Calculated properties

Formula & Symmetry & System & Theory & Remark & Result & observed \\
\hline
VWGe4 & C2/m & -0.8% biaxial strain in the (100) plane & r²SCAN & - & unit cell dimension a 8.834 angstrom; lattice parameter b 3.269 angstrom; unit-cell edge length c 6.522 angstrom; mass per unit volume 9.967 g/cm3; nearest-neighbor distance averaged over all atoms 2.648 angstrom; shortest V–neighbor distance in the first coordination shell 2.639 angstrom & - \\
CuScTe2 & Pm & on the lattice of CuAlTe2 & DFT-LDA & - & calculated direct gap E_g,dir 1.303 eV & - \\
As1 Ir1 La1 & I41md & -4.5% axial strain along [100] at fixed cross-section & LAK & - & calculated bandgap 0.00 eV & unstrained As1 Ir1 La1 (I41md): band gap = 0 eV (a metal, no gap) \\
MnCo7 & Fm-3m & at 9 GPa & WC & - & net magnetization 1.18 μB per atom & - \\
Ga1 N5 Sc2 Y2 & R-3m & - & r²SCAN+rVV10 & - & formation enthalpy -1.69 eV/atom & - \\
C6H7FO3 & P1 & at 2 GPa & HSE06+D3 & - & calculated bandgap 6.81 eV & - \\
Mn2AlB2 MAB phase & Cmmm & spins up-up-down & OFR2 & doubtful: it includes the strain energy of another functional's geometry & energy difference ΔE with respect to the FM-initialised solution -1.780 meV per Mn atom & - \\
Ir1 K1 Se2 & R-3m & in the KIrS2 lattice & MACE-MPA-0 (machine-learned potential) & - & c44 44.37 GPa; Poisson's ratio (Hill) 0.345; longitudinal wave velocity of the polycrystalline aggregate 4.354 km/s; transverse sound velocity v_t of the polycrystalline aggregate 2.120 km/s; θ_D from elastic constants 258.0 K & - \\
Ag1 Cu1 Hg1 S4 Si1 & I-4 & - & PET-OMat-S+D3(BJ) (machine-learned potential) & - & formation enthalpy -0.43 eV/atom & - \\
Ge1 Sn4 Te5 & I4 & (001) plane strained biaxially by +3%, remaining dimensions unchanged & GGA-PBEsol & - & orientationally averaged effective hole mass (harmonic average) 0.149 m_e; energy difference ΔE with respect to the unstrained lattice 20.50 meV atom⁻¹; mean in-plane stress σ_∥ (positive = tensile) 3.463 GPa & - \\
PtS & P42/m & -1% biaxial strain in the (100) plane & r²SCAN & - & energy difference ΔE with respect to the unstrained lattice 2.581 meV atom⁻¹; mean in-plane stress σ_∥ (positive = tensile) -2.387 GPa & - \\
Ca1 F6 Mg1 Rb2 & Fm-3m & - & r²SCAN & - & calculated direct gap E_g,dir 7.934 eV & - \\
C22 F14 & C2/m & at 8 GPa & rVV10 & - & lowest optical phonon frequency at Γ (imaginary shown as negative) 29.10 cm^-1 & - \\
Cd1 La3 O1 & Pm-3m & - & MACE-MPA-0 (machine-learned potential) & - & lowest optical phonon frequency at Γ (imaginary shown as negative) 39.68 cm^-1 & - \\
BaMgC2N4 & R-3m & - & GGA-PBEsol & - & electron effective mass m* 0.73 m_e & - \\
Cu2CdGeSe4 & Aem2 & - & r²SCAN & - & mass per unit volume 5.616 g/cm3; nearest-neighbor distance averaged over all atoms 2.438 angstrom; unit cell dimension a 8.091 angstrom; lattice parameter b 8.033 angstrom; unit-cell edge length c 11.43 angstrom & Cu2CdGeSe4 (stannite, I-42m): density = 5.707 g/cm³ (300 K, X-ray) \\